crystal, space group, method, result
Y₃CoAl₃Ge₂, P-62m, DFT (r2SCAN), average partial charge on yttrium by Bader partitioning 1.57 e; average partial charge on cobalt by Bader partitioning -2.50 e; average partial charge on aluminum by Bader partitioning 0.75 e; average partial charge on germanium by Bader partitioning -2.23 e
Li₂SrSnO₄, I-42m, DFT (r2SCAN), average partial charge on lithium by Bader partitioning 0.89 e; average partial charge on strontium by Bader partitioning 1.60 e; average partial charge on tin by Bader partitioning 2.33 e; average partial charge on oxygen by Bader partitioning -1.43 e